According to HSE06 on r2SCAN+rVV10 geometries, rock-salt GaN co-doped with 2.08 at.% Li and 4.17 at.% Hf (cation basis) (0 GPa, Ga45Hf2LiN48 quasirandom supercell, single configuration) (remark: not checked against measurements) has a VBO vs. wurtzite phase, anion-site alignment of -0.22 eV and a shift of the conduction band minimum from its wurtzite-phase value, referenced to the anions of -1.18 eV.
At the r2SCAN molecular dynamics level, the recoil ejection of ZrF from the surface of originally bare monoclinic ZrO2(-111) on which O has been replaced by 2 F at 10.5 per nm² (19.78 eV outward normal kick, whole ZrF moiety with shared ligands, anchored by 3 Zr-O, 4 Zr-F and 1 F-Zr bonds, Zr 4.33 Å below the highest atom, 1.33 nm² cell, 0 K, 1 trajectory) (remark: may be off, as the trajectory didn't conserve energy well) shows a ZrF2O exit angle relative to the normal as it clears the surface of 30 deg, an in-plane translational energy of ZrF2O on leaving the surface of 0.50 eV, a rotation-vibration kinetic energy of the ZrF2O fragment as it breaks free of the surface of 1.75 eV, an instantaneous kinetic energy of the substrate atoms as the ZrF2O breaks clear of 5.02 eV and a largest slab-atom displacement at the moment the ejected ZrF2O comes clear of 1.25 Å.
According to r2SCAN on HSE06 geometries, F on O's site next to F on O's site in HfZrO4 in Pc (polar orthorhombic phase, Hf and Zr in alternate (001) planes, charge +1, spin 1/2, on the O site with 1 Hf and 2 Zr at a mean 2.11 Å and the O site with 2 Hf and 1 Zr at a mean 2.11 Å, about C1 symmetry, nucleus: O with 2 Hf at 2.02 to 2.15 Å and 1 Zr at 2.14 Å, 3.52 Å from the atom with the most spin) (remark: this charge is never the stable one; in a test radical the isotropic part was over 25% off the all-electron value) has an isotropic ¹⁷O hyperfine constant A_iso of -18.4 MHz and a ¹⁷O anisotropic HFCC A_aniso (A∥ = A_iso + 2A_aniso) of -2.52 MHz.
According to r2SCAN+rVV10, the reaction TiCl4 → TiCl3* + Cl* (dissociative adsorption) on bare Pt(111) surface (slab model with a 1.07 nm² lateral cell) (remark: its electronic state is in doubt) has a difference in zero-point energy between the transition state and the adsorbed state of -0.01 eV, a zero-point vibrational contribution to the energy of the activated complex, relative to the separated reactants of 0.00 eV, a ΔE_ZPE of adsorption, prior to reaction of 0.01 eV and a ZPE(product) − ZPE(separated reactants) of 0.00 eV.
At the r2SCAN+rVV10//rev-vdW-DF2 level, the reaction HfNF3* → HfNF2* + F* on Hf/N-terminated HfN(100) (remark: the same calculation in rev-vdW-DF2 missed its lab check) shows a reaction barrier measured from the adsorbed reactant of 1.36 eV.
According to DD-r2SCAN + one-dimensional multiphonon theory with HSE06 coupling, a pair made of a hydrogen interstitial and niobium at the hafnium position in monoclinic HfO2 in No. 14 (total magnetic moment 1 μB for q = +1 and 0 μB for q = 0, metastable configuration at q = +1) (remark: a lower electronic state was found; one vibration describes it poorly; near or past the s-wave limit, so it only shows fast capture; such values missed their lab check badly, and real capture can be far faster) has a direct non-radiative multiphonon capture cross-section for electrons at 300 K, defect initially in charge state +1 of 1.5e-12 cm².
At the ωB97X-D3(BJ) level, the gas-phase formation of Ta(CH3O)4(SiH3) and SiH3OCH3 from Ta(CH3O)5 and Si2H6 by silylation shows an interatomic distance R(Ta-Si) of the newly created bond in the first product of 2.63 Å, a Ta-Si Mayer BO (bond formed, product 1) of 0.97, a Hirshfeld partial charge on the Ta atom of the first product of 0.72 e, a length of the newly formed Si–O bond in the second product of 1.65 Å, a Mayer bond index for the Si-O bond formed in the second product of 1.13 and a Hirshfeld charge of the silicon atom in the second product of 0.38 e.
At the optB88-vdW//rev-vdW-DF2 level, the surface reaction RhHF5* + H* ⟶ RhF5* + H2* on the Rh(111) slab (remark: the same calculation in rev-vdW-DF2 missed its lab check; the path's real top is probably higher; probably too high; only an estimate, as no saddle converged) shows an activation barrier from reactants adsorbed at infinite separation of 0.27 eV.
According to HISS, a boron interstitial in low quartz (SiO2) (total magnetic moment 0 μB for q = +1 and 1 μB for q = 0, metastable configuration at q = 0) (remark: one charge is never the lowest (negative U)) has a mass-weighted atomic displacement between the relaxed +1 and 0 charge states of 5.36 amu^½ Å and a largest single-atom relaxation between charge states +1 and 0 of 0.41 Å.
At the r2SCAN level, the tetragonal polymorph of HfO2 (P42/nmc) with 3.12% of its cation sites taken by Al and 3.12% by P (0 GPa, Hf30AlPO64 quasirandom supercell, single configuration) (remark: not checked against measurements; the tetragonal cell is distorted, and is tetragonal only on average) shows a shortest pseudocubic lattice parameter of 5.052 Å, an intermediate axis length of the pseudocubic unit cell of 5.052 Å and a longest pseudocubic lattice parameter of 5.197 Å.
According to harmonic transition-state theory on optB88-vdW//rev-vdW-DF2, the reaction Ru(cymene)(chd)* → Ru(cymene)* + chd* on Ru(10-11) (chd: 1,3-cyclohexadiene, cymene: p-cymene) (remark: the same calculation in rev-vdW-DF2 missed its lab check on barriers; the path may rise further; only an estimate, as no saddle converged) has a log10 k_fwd (s⁻¹) at 200 °C of 0.4, a log10 k_fwd (s⁻¹) at 300 °C of 2.6, a log10 k_fwd (s⁻¹) at 400 °C of 4.1, a log10 kb (s⁻¹ per site, unit coverages) at 300 °C of -25.7 and a log10 of the reactive sticking probability at 300 °C of 0.0.
At the HISS level, an N dangling bond (backed by two Si and one Ga) with added F near the interface of Si3N4 on the polar faces of GaN (1.3 Å into the amorphous Si3N4 from interface 1, the Ga face, (0001), of GaN against Si3N4) (remark: one site in one model; shallow levels aren't counted; a lower structure may be missing; the passivant also bonds to other atoms; the passivant doesn't stay bonded at the defect; the defect moves or rebonds away from this site) shows a preferred charge state in the p-type limit (Fermi level at the GaN VBM) of 0.00 e and a q (EF at GaN CBM) of -2 e.
According to DD-PBE0 on HSE06 geometries, palladium at the silicon position in beta-Si3N4 (charge 0, spin 1, about C1 symmetry, nucleus: N with 2 Si at 1.72 to 1.73 Å and 1 Pd at 1.98 Å, 1.98 Å from the atom with the most spin) (remark: the ground state is unsure; the sign means little, as η is near 1) has a CQ(¹⁴N) of 3.36 MHz.
At the HSE06 level, a pair made of a silicon vacancy defect and boron at the silicon position in zinc blende Si0.5Ge0.5 (ordered alloy, total magnetic moment 1 μB for q = -2 and 0 μB for q = -3) (remark: the spin is unsure; the same atoms are lower as another defect; the pair isn't bound at some charges; such barriers missed their lab check, and real ones can be far lower) shows a classical electron capture barrier at charge -2 from the configuration coordinate diagram of 0.02 eV, a Marcus barrier for conduction-band electron capture by the -2 charge state of 0.02 eV and an activation barrier for capture of a hole at charge -3, Marcus model of 1.17 eV.
According to RPBE//rev-vdW-DF2, the reaction NH3* → NH2* + H* on Ir(111) precovered with 9.7 O per nm² (1.03 nm² cell) (remark: not checked against measurements; the layer rearranges into a higher form than its reference, and a lower one may exist; the search may have missed a lower arrangement of the layer) has a reaction energy for separately adsorbed reactants and products of 1.67 eV.
According to DD-PBE0 on HSE06 geometries, a pair made of an oxygen vacancy defect and gallium at the tin position in cassiterite (SnO2) (charge +2, spin 1/2, about Cs symmetry, nucleus: Sn with 6 O at 2.02 to 2.20 Å, 2.2 Å from the atom with the most spin) has a Voronoi atomic spin population ρ of -0.006 electrons.
According to PBEsol on HSE06 geometries, a pair made of hafnium at the aluminum position and germanium at the aluminum position in wurtzite AlN (charge -1, spin 1/2, about Cs symmetry, nucleus: Al with 4 N at 1.87 to 1.90 Å, 3.01 Å from the atom with the most spin, mean of 2 alike) (remark: the isotropic part lacks core polarization) has a ²⁷Al Fermi contact coupling A_iso of 10.0 MHz and a ²⁷Al dipolar hyperfine coupling b (A∥ = a_iso + 2b) of 1.41 MHz.
At the r2SCAN+rVV10//rev-vdW-DF2 level, an adlayer of EtCp on Al-terminated Ni2Al3(10-11) (slab area 1.93 × 10⁻¹⁴ cm² per cell) (remark: not checked against measurements; a forced packing, past saturation) shows a mean reaction energy per adsorbate for forming the adlayer from CH4(g) and H2(g), at 4.7 nm⁻² of 7.38 eV.
According to ωB97M-V/C-PCM//B3LYP-D4, the aqueous cleavage of the Zr-O bond of Zr(OH)F2-OZr(OH)3 (a cluster model of ZrO2) by H3PO4 (3 further explicit waters, etchant at 1 mol/L, a path on which the metal first binds the new group) (remark: this method missed its lab check; includes the metal's uptake of water; the metal may hold too few waters; forms with a further bridge, which can be much lower, were left out) has a Gibbs free energy of the reactant complex relative to the separated reactants at 25 °C of -144.6 kJ mol⁻¹, a ΔG of TS1 for Zr-O bond formation at 25 °C with respect to the separate reactants of -134.6 kJ mol⁻¹, a relative free energy ΔG of IM1 at 25 °C (bond still intact, new ligand other than water at the metal centre, separated reactants taken as zero) of -196.6 kJ mol⁻¹, a relative free energy of the second transition structure (H transfer) at 25 °C, with the sum of the isolated reactants set to zero of -158.3 kJ mol⁻¹, a Gibbs free energy change at 25 °C from the separated reactants to the second intermediate, with the bond intact and a new non-water ligand on the metal center of -180.3 kJ mol⁻¹ and a G_rel of the 3rd TS (Zr-O bond-forming step, T = 25 °C, zero at separated reactants) of -139.6 kJ mol⁻¹.
According to r2SCAN with a full core hole, an O atom (neighbours Ga at 1.88 Å (which has 4 O), Ga at 1.90 Å (5 O), Ga at 1.91 Å (4 O); 2.16 Å from the defect) at an O vacancy (charge +2; the missing O was bonded to 2 Ga and 1 Zn; nearest metals Ga at 2.1 Å, Ga at 2.5 Å, Zn at 2.6 Å, Ga at 2.9 Å and Ga at 3.3 Å) in amorphous Ga-Zn-O with Ga:Zn = 5:1 (1 eV broadening applied, energy calibrant: measured ZnO peak) (remark: such values missed their lab check; a learned potential made the glass; includes a lasting rearrangement of the glass) has an O K-edge absorption onset at a cross section of 0.25 Mb of 533.18 eV, a center of mass of the O K-edge XAS spectrum between 528 and 548 eV of 538.41 eV, an oxygen K-edge absorption peak energy (1st of 2 peaks) of 534.9 eV and a position of the 2nd of 2 oxygen K-edge absorption peaks of 537.6 eV.
At the LDA level, tetragonal P42/nmc ZrO2 with Nd substituting 6.25% of the cation sites and charge-compensating vacancies on 1.56% of the O sites (0% biaxial strain relative to the polar phase's (001) plane, lowest-energy orientation for this phase, one Zr30Nd2O63 SQS cell) (remark: not checked against measurements) shows a shortest pseudocubic lattice parameter of 5.039 Å, an intermediate axis length of the pseudocubic unit cell of 5.056 Å and a longest pseudocubic lattice parameter of 5.234 Å.
At the PBEsol level, an ordered substitutional alloy with Si occupying 1/8 of the Ga sites in GaAs in No. 216 (neutral Ga7SiAs8 supercell, space group F-43m, (111)[11-2] shear, all other stress components relaxed) shows a shear component of the Cauchy stress at an imposed shear strain of 21% of 3.22 GPa, a shear component of the Cauchy stress at an imposed shear strain of 24.5% of 3.63 GPa, a shear component of the Cauchy stress at an imposed shear strain of 28% of 3.92 GPa, a shear component of the Cauchy stress at an imposed shear strain of 31.5% of 4.07 GPa, a shear component of the Cauchy stress at an imposed shear strain of 35% of 4.09 GPa and a shear component of the Cauchy stress at an imposed shear strain of 38.5% of 4.03 GPa.
According to rev-vdW-DF2, SiF2I2 adsorbed on Ni/Si-terminated NiSi(010) (axes b < a < c) has a ΔE_ZPE upon adsorption of 0 eV, a net QTAIM charge on the adsorbate of 0.01 e, an adsorption-induced work function change at a coverage of one adsorbate per 1.16 nm² of -0.27 eV and a largest harmonic frequency of the adsorbed species of 909 cm-1.
According to HSE06 on r2SCAN geometries, an In atom (with a share of the trapped electrons; neighbours O at 2.04, 2.10 and 2.16 Å; nearest metal In at 2.77 Å; 2.69 Å from the defect) at interstitial H (charge -1; as a hydroxyl; nearest metals Zn at 2.5 Å, Zn at 2.5 Å, In at 2.7 Å, Zn at 2.7 Å and Zn at 2.8 Å) in amorphous phase of In-Ga-Zn-O with 1:1:4 cation stoichiometry (remark: such values missed their lab check, which had only other elements; a learned potential made the glass; metals trap two of the electrons, and in HSE06 such forms are almost never as stable as charge +1; includes a lasting rearrangement of the glass) has a ¹¹⁵In quadrupole coupling C_Q (eQV_zz/h) of -309 MHz and an asymmetry parameter of the nuclear quadrupole interaction of 0.78.
At the r2SCAN level, a pair made of a gallium vacancy defect and nitrogen at the oxygen position in beta-Ga2O3 (with the Ga site 4-coordinated by O (⟨d⟩ = 1.84 Å) and the O site 3-coordinated by Ga (⟨d⟩ = 1.87 Å), net spin moment 0 μ_B at q = +2, 1 μ_B at q = +1) (remark: one charge is never the lowest (negative U); the same atoms are lower as another defect; it has rearranged away from the named sites; from an extrapolated curve; such barriers missed their lab check, and real ones can be far lower) shows a classical electron capture barrier at charge +2 from the configuration coordinate diagram of 0.00 eV and a Marcus barrier for conduction-band electron capture by the +2 charge state of 0.00 eV.
At the r2SCAN+rVV10 level, the band of the C-C stretch of CH bonded to two C and Ru (the lower in wavenumber of 2 such; one mode per cell) at the reacting site after the step RuCp2 → Ru(C5H5)* + C5H5* on pristine Cu(111) (computational cell 0.9 nm² in area) (remark: not checked against measurements; the product may have lower forms) shows an out-of-plane IR intensity per cell of 9.3 km/mol.
At the r2SCAN ΔSCF level, an O atom (neighbours Zn at 1.92 Å (which has 3 O), Zn at 1.98 Å (4 O), In at 2.15 Å (6 O); 2.23 Å from the defect) at an O vacancy with one H 3.9 Å away (charge -1; as H on metal; the missing O was bonded to 1 In and 3 Zn; the metals nearest to the vacant site are Zn at 1.5 Å, Zn at 1.7 Å, Zn at 1.8 Å, Zn at 2.6 Å and Zn at 2.9 Å) in amorphous In-Zn-O with In:Zn = 1:3 (remark: not checked against measurements; a learned potential made the glass; metals trap two of the electrons, and in HSE06 such forms are almost never as stable as charge +1; without the cell's charged background, about 0.2 eV higher per unit of positive charge) shows an EB(O 1s) − ⟨EB(O 1s, defect-free film)⟩ of -0.71 eV.
According to r2SCAN+rVV10, isolated Pb atom on free-standing monolayer octahedral (1T) PtSe2 with one Pt site vacant (remark: not checked against measurements; the atom pulls one of the sheet's from its place; leaving the opening costs more) has an out-of-plane diffusion barrier across the sheet from the top side, from the landing site of 1.09 eV and a through-sheet diffusion barrier from below, starting at the landing site of 1.14 eV.
According to RPBE, cubic Fe in No. 229 (pure shear stress on the (112) plane in the [11-1] direction) (remark: functionals differ widely for this metal) has a shear component of the Cauchy stress at an imposed shear strain of 1.4% of 0.94 GPa, a shear component of the Cauchy stress at an imposed shear strain of 3.5% of 2.33 GPa, a shear component of the Cauchy stress at an imposed shear strain of 7% of 4.35 GPa, a shear component of the Cauchy stress at an imposed shear strain of 10.5% of 6.20 GPa, a shear component of the Cauchy stress at an imposed shear strain of 14% of 8.00 GPa and a shear component of the Cauchy stress at an imposed shear strain of 17.5% of 9.68 GPa.
At the HSE06 level, a pair made of zinc at the aluminum position and carbon at the aluminum position in corundum (Al2O3) (charge +1, spin 1/2, about C1 symmetry, nucleus: Al with 6 O at 1.86 to 1.96 Å, 1.91 Å from the atom with the most spin) (remark: the isotropic part lacks core polarization) shows a ²⁷Al Fermi contact coupling A_iso of -16.1 MHz and a ²⁷Al dipolar hyperfine coupling b (A∥ = a_iso + 2b) of 1.07 MHz.
At the G0W0@ωB97X-D3(BJ)//ωB97X-D3(BJ) level, gaseous MoO(Me-amd)2 (name: bis(N,N'-dimethylacetamidinato)oxomolybdenum) (remark: not checked against measurements) shows a binding energy of the occupied level numbered 25 from the HOMO, degenerate sets counted once of 26.5 eV and a binding energy of the occupied level numbered 26 from the HOMO, degenerate sets counted once of 29.1 eV.
At the PBEsol (partly with r2SCAN force constants) + T-matrix and Boltzmann transport level, arsenic at the zinc position in rhombohedral ZnInGaO4 in No. 160 (ordered model, q = +3, n_def = 1×10²⁰ cm⁻³, without phonon-carrier scattering) (remark: the same calculation in r2SCAN missed its lab check on dopants that give free carriers; the real, disordered material conducts heat much less well) shows an average mass-only phonon-defect scattering rate at 1.5 THz of 0.014 ns⁻¹ and an average mass-only phonon-defect scattering rate at 4 THz of 4.0 ns⁻¹.